Computed values

| compound | space group | method | valence-band spin splitting [meV] | coefficient α of the SOC-induced valence-band spin splitting [eV Å] | spin splitting of the conduction band [meV] | spin-splitting coefficient α for conduction electrons [eV Å] |
|---|---|---|---|---|---|---|
| Cs3ClF6 | Immm, orthorhombic | r2SCAN with spin–orbit coupling | 0.00 | 0.00 | 0.00 | 0.00 |
| Cs2SrNb2O7 | C2/m, monoclinic | r2SCAN with spin–orbit coupling | 0.00 | 0.00 | 0.00 | 0.00 |
| BiGaO3 | Pnma, orthorhombic | r2SCAN with spin–orbit coupling | 0.00 | 0.00 | 0.00 | 0.00 |
| Zn3Mo2O9 | P21/m, monoclinic | r2SCAN with spin–orbit coupling | 0.00 | 0.00 | 0.00 | 0.00 |
| BiScWO6 | P-31c | r2SCAN with spin–orbit coupling | 0.00 | 0.00 | 0.00 | 0.00 |
| Rb3LiPb4 | Cmcm | r2SCAN with spin–orbit coupling | 0.00 | 0.00 | 0.00 | 0.00 |
| CsRbSiTeSe2 | C2/m | r2SCAN with spin–orbit coupling | 0.00 | 0.00 | 0.00 | 0.00 |
| Rb(H2SO4)(HSO4) | P21/c, monoclinic | r2SCAN with spin–orbit coupling | 0.00 | 0.00 | 0.00 | 0.00 |
| KPt2Se3 | R-3m, rhombohedral | r2SCAN with spin–orbit coupling | 0.00 | 0.00 | 0.00 | 0.00 |
| Ba3AlSe4Cl | Pnma | r2SCAN with spin–orbit coupling | 0.00 | 0.00 | 0.00 | 0.00 |
| Sr5PbS6 | C2/m | r2SCAN with spin–orbit coupling | 0.00 | 0.00 | 0.00 | 0.00 |
| RbNa3S2 | C2/m, monoclinic | r2SCAN with spin–orbit coupling | 0.00 | 0.00 | 0.00 | 0.00 |
| Sr4TeSe3 | P2/c, monoclinic | r2SCAN with spin–orbit coupling | 0.00 | 0.00 | 0.00 | 0.00 |
| Ba6N3H2I | P-3m1, trigonal | r2SCAN with spin–orbit coupling | 0.00 | 0.00 | 0.00 | 0.00 |
| C6H4BrNO2Pb | C2/c, monoclinic | r2SCAN with spin–orbit coupling | 0.00 | 0.00 | 0.00 | 0.00 |
| C16H14O10 | P-1 | r2SCAN with spin–orbit coupling | 0.00 | 0.00 | 0.00 | 0.00 |